With r2SCAN + spin-orbit coupling, we obtain for paraelectric PbBi₂Nb₂O₉ a valence-band spin splitting Δv of 0.00 meV, a valence-band spin-splitting strength αv of 0.00 eV Å, a conduction-band spin splitting Δc of 0.00 meV and a conduction-band spin-splitting constant α of 0.00 eV Å.

Calculations on C₈H₂₀Cl₂N₂O₃Pt (P1̄) with r2SCAN + spin-orbit coupling yield a valence-band spin splitting Δv of 0.00 meV, a valence-band spin-splitting strength αv of 0.00 eV Å, a conduction-band spin splitting Δc of 0.00 meV and a conduction-band spin-splitting constant α of 0.00 eV Å.